DFT results

[rev-vdW-DF2] elementary step CH3CCH* + * → CH3CC* + H* on Mo(110) (remark: not checked against measurements): reaction energy (each species adsorbed separately) = -0.04 eV
[RPBE//rev-vdW-DF2] reaction CO2* → CO* + O* on Ru(0001) precovered with 5.9 CO per nm², 1.02 nm² cell (remark: not checked against measurements): reaction energy (each species adsorbed separately) = -1.39 eV